free-standing α-Al2O3(11-20) slab (corundum, R-3c) with 6 cation layers, planes indexed in a 4.8 Å × 4.8 Å × 13.0 Å cell, no surface passivation, after in-plane cell relaxation, using pre-relaxation areas by r²SCAN on r²SCAN+rVV10 geometries (remark: not checked against measurements) → surface energy (mean of both faces) 2.27 J/m^2, energy relative to the bulk α (corundum, R-3c) phase 419.6 meV per cation, abs. face-to-face vacuum-level offset 0.00 eV
electron-impact dissociative attachment of CBr2I gas forming CBr2 and I⁻ by PBE0-D3(BJ)//ωB97X-D3(BJ) (remark: not checked against measurements) → thermodynamic threshold (T = 0 K) -1.03 eV
amorphous hydrogenated silicon carbonitride (a-SiCN:H) containing 39 at.% hydrogen (Si36N22C28H54 model), one CO2 molecule, min.-energy site, 1 cell, d(center–nearest atom) = 2.84 Å in pristine glass, min. contact d(O···H) = 2.66 Å by rev-vdW-DF2 on r²SCAN+rVV10 geometries (remark: not checked against measurements; the glass is a bond-switching model; for the intact gas, which may also react with the glass) → E_sol (vs. free gas, < 0 if bound) -0.41 eV
pair of neutral B atoms in vacuum, lowest electronic state found, classical scattering by the repulsive part of the potential, B striking B at rest, by laboratory energy by scalar-relativistic r²SCAN (remark: not checked against measurements) → elastic stopping cross section at 200 eV 96.4 eV Å², elastic stopping cross section at 600 eV 121 eV Å², elastic stopping cross section at 2000 eV 136 eV Å², elastic stopping cross section at 6000 eV 115 eV Å²
bcc Mo(110)/bcc Mo(110) contact with an hcp Ru(0001) interlayer (2 atomic planes), bottom/middle/top, surface cell ratio 14:15:14, ε_max = 1.8%, in-plane rotation of close-packed rows between adjacent crystals 11° (lower interface), 11° (upper interface) by DFT (PBEsol) (remark: the same calculation in r2SCAN missed its lab check; an idealized interface; a layer is distorted or partly rebuilt) → Dupré work of adhesion of the Ru/upper Mo interface 5.69 J/m^2
SiH3-covered Si-terminated C54-TiSi2(111), periodic surface cell of 1.36 square nanometres by rev-vdW-DF2 (remark: not checked against measurements; lies above a mixture of thinner and denser layers in rev-vdW-DF2) → average formation energy per adsorbate with respect to SiH4 and H2 gases, 5.9 adsorbates/nm² -0.30 eV
gas-phase reaction GeMe3(vinyl) → GeHMe3 + C2H2 by transition-state theory on r²SCAN-D4//PBE0-D3(BJ) (remark: not checked against measurements) → log10 k∞ (s⁻¹) at 200 °C -23.7, log10 k∞ (s⁻¹) at 300 °C -17.2, log10 k∞ (s⁻¹) at 400 °C -12.6
V_S–V_S (adjacent, same plane) in free-standing 1T-ZrS2 monolayer by r²SCAN+rVV10 + SOC (remark: a shallow level, mostly set by the cell's size; depends on the cell's size; such values missed their lab check) → donor level (0/+) above Ev 1.28 eV, donor level (0/+) below Ec 0.21 eV, position of the +1/0 defect transition level relative to E_vac -5.47 eV
clean Mo(110) surface, reaction [O]* + Mo(CO)6 → [O]Mo(CO)5* + CO at a full inhibitor layer of butanoic acid (bound by nPrCOOH → C4H7O* + O* + ½ H2; 3.9 per nm²), 1.54 nm² periodic slab model by rev-vdW-DF2//r²SCAN+rVV10 (remark: not checked against measurements; an unconfirmed saddle) → ETS − E(separated reactants) 1.60 eV, activation energy from the adsorbed state 1.98 eV
anatase (titania), C on the O site by r²SCAN with HSE06 band edges (remark: such peaks were too low in GaN) → PL band maximum ħω_max for radiative capture of a VBM hole in charge state -2 1.93 eV
isolated neutral Zr–Nb diatomic system, energetically lowest electronic state obtained by scalar-relativistic r²SCAN → energy of the next electron configuration found above the lowest at 0.35 Å separation 0.59 eV, energy of the next electron configuration found above the lowest at 1 Å separation 0.19 eV, energy of the next electron configuration found above the lowest at 1.1 Å separation 0.79 eV, energy of the next electron configuration found above the lowest at 1.2 Å separation 0.26 eV, energy of the next electron configuration found above the lowest at 1.3 Å separation 0.95 eV, energy of the next electron configuration found above the lowest at 1.6 Å separation 0.46 eV
SiC (P63mc), 4H polytype, in shear on (10-10) along [-12-10], other stresses relaxed by r2SCAN meta-GGA → shear modulus G at small strain 210 GPa
a-SiO2 with 4.1 surface OH sites per nm², band of the rock of CH3 bonded to Si (mixed with the motion of the slab's own bonds; antisymmetric Si-C stretch of CH3 bonded to Si; the 3rd highest in wavenumber of 3 such; one mode per cell) at the reacting site after the step O-H* + O-SiMe2(NMe2)* → (O)2SiMe2* + HNMe2 (earlier: SiMe2(NMe2)2 binds at O-H and loses NMe2 as HNMe2), slab model with a cell area of 1.5 nm² by r²SCAN+rVV10 (remark: not checked against measurements; one small patch, and a learned potential made the glass; the product may have lower forms; less sure, as it couples to atoms that were held) → surface-normal component of the infrared intensity per cell 0.1 km/mol
reaction CO2* → CO* + O* on Rh(111) precovered with 6.0 CO per nm², periodic surface cell of 1.01 square nanometres by harmonic transition-state theory on RPBE//rev-vdW-DF2 (remark: the reactant is unbound in this method, so this means little) → decadic logarithm of the forward rate coefficient in s⁻¹ at 200 °C -2.0, decadic logarithm of the forward rate coefficient in s⁻¹ at 300 °C 0.3, decadic logarithm of the forward rate coefficient in s⁻¹ at 400 °C 2.0
gas-phase dissociative ionization e⁻ + Zn(nBu) → Zn⁺ + nBu + 2 e⁻ by ωB97M-V//ωB97X-D3(BJ) (remark: not checked against measurements) → thermodynamic threshold (T = 0 K) 9.87 eV
gas-phase reaction FeCpMe(CO)2 → FeMe(CO)2 + Cp by r²SCAN-D4//PBE0-D3(BJ) (remark: not checked against measurements; a ground state's spin is unsure) → BDE_298 394.3 kJ/mol
gallium(III) antimonide (F-43m), antiphase domain boundary on (110), ε⊥ = +3% (tension positive), energies as enthalpies at the resulting constant normal stress, period 32 Å by r2SCAN meta-GGA (remark: not checked against measurements) → calculated narrowing of the energy gap Eg 0.075 eV, valence band maximum relative to that of the perfect crystal 0.022 eV, conduction-band-edge shift with respect to the defect-free crystal, ΔE_CBM -0.053 eV
β-Si3N4(0001) slab capped with 6.0 NH2/nm² and 6.0 NH/nm², etch step (*N)2(*NH)SiH + HF(g) + H2O(g) → (*N)2SiHF···*NH2 + H2O(g) (HF adding across the Si-N back bond (to *NH), with H2O as the proton's relay), lateral cell size: 1.50 nm² by HSE06-D3(BJ)//r²SCAN+rVV10 with a ωB97M-V cluster correction (remark: not checked against measurements) → combined adsorption energy E_ads of both molecules in the pre-reaction complex (negative if favourable) -1.06 eV, ΔE (separated reactants → separated products) -0.01 eV, energy of reaction from infinitely separated reactants to surface-bound products prior to desorption -0.61 eV, desorption energy E_des of the volatile product 0.60 eV
amorphous In-Zn oxide (In:Zn = 1:1), In atom (neighbours O at 2.16, 2.20, 2.22, 2.23 and 2.23 Å; H at 1.90 Å; nearest metal In at 3.19 Å; 1.9 Å from the defect) at an O vacancy holding two H (charge 0; as two H on metals; the missing O was bonded to 4 In; nearest metals In at 2.1 Å, In at 2.1 Å, In at 2.3 Å, In at 2.5 Å and In at 3.5 Å) by r2SCAN meta-GGA (remark: such values missed their lab check, which had only other elements; a learned potential made the glass; includes a lasting rearrangement of the glass) → ¹¹⁵In quadrupolar coupling constant C_Q 102 MHz, asymmetry parameter of the nuclear quadrupole interaction 0.44
Si(100)(2×1)-F, one F atop each dimer atom, etch step F2(g) → F (on a further Si and a further Si) + F (on a further Si), with the surface's Si-Si parted (the first reaction of F2 near the Ge-Si back bond of (*Si)GeF3; once the site has reacted with 2 F2; Ge in place of the reacting Si atom), in-plane supercell area: 1.18 nm2 by r²SCAN+rVV10 (remark: the saddle may be that of another motion) → F–F distance at the saddle point, bond broken by the reaction 1.40 Å, lower bound on the imaginary frequency of the first-order saddle point 50 cm-1
isolated neutral Ar–La diatomic system, lowest state identified, atoms colliding head-on, vs. initial relative kinetic energy by scalar-relativistic LDA (remark: not checked against measurements) → r_min at 1000 eV 0.596 Å, r_min at 3000 eV 0.4086 Å
bare C54-TiSi2(001) versus amorphous SiO2 with 4.1 OH per nm², initial uptake of tricarbonyl(trimethylenemethane)ruthenium after the inhibitor (dimethylamino)trimethylsilane (100 Pa; a layer with a one-molecule gap in each cell wherever it stays), precursor at 10 Pa by transition-state theory on rev-vdW-DF2//r²SCAN+rVV10 (no better than guessing on published processes) (remark: this method missed its lab check on sticking probabilities; first steps on ideal surfaces, not a film's selectivity; one patch of a glass that a learned potential made; the limits are for a further step that takes 1 s or no time; the reference surface relaxed to a lower form; the slab has a lower form; this approach missed its lab check on selectivity; uptake on SiO2 is rough; uptake on TiSi2(001) is rough) → log₁₀ of uptake rate on TiSi2(001) over SiO2 (lower limit, 250 °C) 16.8, upper estimate of the log10 relative uptake rate, TiSi2 (001) versus SiO2, at 250 °C 19.3
the aqueous cleavage of the Ge-O bond of Ge(OH)2F-OSiH3 (a cluster model of SiGe's oxide) by H2O2 (keeping its O-O bond), 3 further explicit waters, etchant at 1 mol/L, associative path by r²SCAN-D4/SMD//B3LYP-D4 (remark: this method missed its lab check; the change with temperature is unreliable) → log10 of the per-bond transition state theory rate in s⁻¹ at 80 °C in 1 M etchant 5.1
the gas-phase ion-pair formation e⁻ + nPrNH2 → nPr⁺ (rearranged) + NH2⁻ + e⁻, parent molecule: propylamine by B2GP-PLYP-D3(BJ)//ωB97X-D3(BJ) (remark: not checked against measurements) → thermodynamic threshold (T = 0 K) 10.04 eV
gas-phase reaction [Zr(NHMe)4]2 → 2 Zr(NHMe)4 by PBE0-D3(BJ) (remark: not checked against measurements) → 298 K dissociation enthalpy 150.0 kJ/mol, entropy of reaction at 298 K and 1 bar 265 J/(mol K)
single interstitial Ga atom in a-In2O3, EF at midgap by HSE06 on r²SCAN geometries (remark: not checked against measurements; a learned potential made the glass) → q of the most stable charge state 3 e
the gas-phase dissociative ionization e⁻ + SnF4(C2H4) → SnF3(C2H4)⁺ + F + 2 e⁻ by PBE0-D3(BJ)//ωB97X-D3(BJ) (remark: not checked against measurements) → thermodynamic threshold (T = 0 K) 12.50 eV
aqueous conversion of [La(H3SiO4)(H2O)7]²⁺ (square antiprismatic, singlet, ligand bound by 1 O, protonated at O ×3) to [La(H3SiO4)(H2O)8]²⁺ (capped square antiprismatic, singlet, ligand bound by 1 O, protonated at O ×3), balanced by liquid water; ligand, in any protonation state: silicate by PBE0-D3(BJ)/SMD//B3LYP-D4 with no outer waters (remark: not checked against measurements) → Gibbs energy change under standard-state conditions at 25 °C 11.5 kJ/mol
(3 NH2 + 1 NH3) per 4 top Al atoms on AlN(0001), reaction N-H* + butanal → N-(butanal·H)*, cell footprint 1.00 nm², gas pressure set to 10 Pa by transition-state theory on optB88-vdW//r²SCAN+rVV10 (remark: r2SCAN+rVV10 missed its lab check on sticking probabilities; a lower, reacted state exists; the polar slab has an unscreened field; the product can fall back, so it assumes a further step that takes 1 s) → base-10 logarithm of the per-site net rate in s⁻¹ at 150 °C, assuming no competing reactions -16.9, base-10 logarithm of the per-site net rate in s⁻¹ at 250 °C, assuming no competing reactions -16.6, base-10 logarithm of the per-site net rate in s⁻¹ at 350 °C, assuming no competing reactions -16.3, base-10 logarithm of the per-site net rate in s⁻¹ at 450 °C, assuming no competing reactions -16.2
homogeneous gas reaction in which TaBr5 and AlI3 swap ligands to yield TaBr4I and AlBrI2 by collision-limit rate theory on PW6B95-D3(BJ)//ωB97X-D3(BJ) (remark: not checked against measurements; no saddle was found, and the real rate may be far lower) → log10 of an upper bound on the high-pressure-limit rate coefficient in cm³ molecule⁻¹ s⁻¹ at 100 °C -9.9, log10 of an upper bound on the high-pressure-limit rate coefficient in cm³ molecule⁻¹ s⁻¹ at 200 °C -9.9, log10 of an upper bound on the high-pressure-limit rate coefficient in cm³ molecule⁻¹ s⁻¹ at 300 °C -9.8, log10 of an upper bound on the high-pressure-limit rate coefficient in cm³ molecule⁻¹ s⁻¹ at 400 °C -9.8
gaseous Ru(dmae), name: (2-dimethylaminoethoxo)ruthenium by r²SCAN-D4//ωB97X-D3(BJ) (remark: not checked against measurements; not a one-electron transition, so may not be a spectrum's first strong band) → vertical electron detachment energy of the anion 0.78 eV
the aqueous conversion of [Cu(C2H3O2)(OH)(H2O)3] (square pyramidal, doublet, ligand bound by 1 carboxyl O) to [Cu(C2H3O2)(OH)(H2O)2] (square planar, doublet, ligand bound by 1 carboxyl O), balanced by liquid water; ligand, in any protonation state: acetate by LC-ωPBE-D3(BJ)/SMD//B3LYP-D4 with no outer waters (remark: not checked against measurements) → Gibbs energy change under standard-state conditions at 25 °C -1.5 kJ/mol